Computed values

According to HSE06 (partly with r²SCAN force constants) + T-matrix and Boltzmann transport, interstitial Cr in wurtzite AlN (P63mc) (charge +3, 3 unpaired electrons, no free-carrier scattering, 1e20 defects/cm³, averaged over directions) (remark: the same calculation in r2SCAN missed its lab check on dopants that give free carriers; the defect's scattering is probably a little low; leaves out scattering by the defect's spin or reorientation) has a reduction in lattice thermal conductivity at room temperature of 59 % and an excess thermal resistivity at room temperature of 4.2 m K/kW. According to HSE06 (partly with r²SCAN force constants) + T-matrix and Boltzmann transport, a magnesium-for-gallium substitution in alpha-gallium sesquioxide (charge +1, no free-carrier scattering, 1e20 defects/cm³, averaged over directions) (remark: the same calculation in r2SCAN missed its lab check on dopants that give free carriers; the defect's scattering is probably a little low) has a reduction in lattice thermal conductivity at room temperature of 14 % and an excess thermal resistivity at room temperature of 11 m K/kW.